Calculated properties

| Crystal | Symmetry | Theory | Average volume per atom [Å3/atom] |
|---|---|---|---|
| Pd4AgSn | C2/m | r2SCAN+D3(BJ) | 15.7 |